a mean-field microkinetic model on optB88-vdW//rev-vdW-DF2 (worse than guessing on published processes) predicts that thermal ALD of TiSi2 on Si/Ti-terminated C54-TiSi2(131) (axes a < b < c) from Ti(CH3)Cl3, then SiH3CH3 (doses: 10 Pa for 2 s then 100 Pa for 10 s, with 5 s purges) (remark: this model missed its lab check; growth from the precursor alone may be false; the model has no sink for the precursor's carbon, so any that stays limits growth; saturation is unsure, as dense layers rebuild the surface; no growth of TiSi2, with solid C favoured; that may be false, as this functional puts deposition too far uphill) has a net number of Si atoms deposited per unit area per cycle at 400 °C of 0.00 atoms/nm² and a net number of Ti atoms deposited per unit area per cycle at 400 °C of 0.00 atoms/nm².